First-principles data

## hydroxylated monoclinic HfO2(-111), with 2.3 terminal OH and 2.3 bridging OH per nm², C atom (in C6H15O3Ti; bonded to H, O and 2 C; one of 2 alike) of the adsorbed product of the step O-Ti(OiPr)3* + H2O → O-Ti(OH)(OiPr)2* + iPrOH (earlier: Ti(OiPr)4 binds at O-H and loses OiPr as iPrOH), coverage 0.76 per nm²
HSE06 ΔSCF on r²SCAN+rVV10 geometries results
remark: not checked against measurements; the product may have lower forms
core-level C 1s binding-energy shift (relative to C bonded to H, O and 2 C in gaseous Ti(OiPr)4): -0.44 eV